First-principles data

Crystal	System	Functional	Remark	Result
gaseous GeBr2I	name: dibromoiodogermyl radical	CCSD(T)//ωB97X-D3(BJ)	not checked against measurements; probably a little low, as the bonds to iodine come out too short	electron affinity at the fixed neutral geometry 3.03 eV; vertical photodetachment energy of the anion 4.25 eV
gas-phase oxidative addition RhCp + CH3OH → RhH(CH3O)Cp	-	PBE0-D3(BJ)//ωB97X-D3(BJ)	the same calculation in ωB97M-V missed its lab check on activation energies	activation enthalpy at 298 K relative to the separated reactants on the triplet surface 30.2 kJ mol⁻¹
gas-phase reaction GaH2(NHtBu) → GaH + tBuNH2	-	transition-state theory on ωB97M-V//PBE0-D3(BJ)	not checked against measurements	log10 k∞ (s⁻¹) at 200 °C -14.3; log10 k∞ (s⁻¹) at 300 °C -9.4; log10 k∞ (s⁻¹) at 400 °C -6.0
adsorbate-free (111) surface of CoSi2 with Si/Co/Si as its top three atomic layers	N atom (in C6H18N3Si; bonded to 2 C and Si) of reacted SiH(NMe2)3 (split into C6H18N3Si (on Co and Si) and H (on Co)), surface coverage 0.91 nm⁻²	r2SCAN ΔSCF on r2SCAN+rVV10 geometries	not checked against measurements; other products may be lower	initial-state part of the N 1s shift (relative to N bonded to 2 C and Si in gaseous SiH(NMe2)3, after adding the adsorbate-free surface's work function) 2.29 eV
Si(110), with one H on each top Si atom	reaction Si-H* + AsH3 → Si-AsH2* + H2, 1.25 nm² cell	r2SCAN+rVV10	not checked against measurements	energy change of reaction from isolated reactants to adsorbed products -0.39 eV; reaction energy from the separated reactants to the separated products -0.36 eV; desorption energy of the gaseous by-product 0.04 eV
elementary step RhCl(PF3)2* + * → RhCl(PF3)* + PF3* on Rh(111)	-	r2SCAN+rVV10//rev-vdW-DF2	the same calculation in rev-vdW-DF2 missed its lab check; it probably has a faster way to split; the slab's lower magnetic state isn't used	reaction barrier measured from the adsorbed reactant 0.19 eV; apparent activation energy relative to the gas-phase reactant -3.67 eV
Cu(CH3C(O)CHC(CH2)O)* → Cu* + CH3C(O)CHC(CH2)O* on Cu(111)	-	optB88-vdW//rev-vdW-DF2	the same calculation in rev-vdW-DF2 missed its lab check	reaction barrier measured from the adsorbed reactant 0.61 eV
interstitial H in amorphous In-Ga-Zn-O with an In:Ga:Zn atomic ratio of 1:1:2	Δμ = 0 relative to ½H2, E_F = CBM, sample 7 with 162 atoms	DD-PBE0	a learned potential made the glass; not checked against measurements; corrected for the glass's own relaxation	E_f at the most stable site (q = +1) -0.52 eV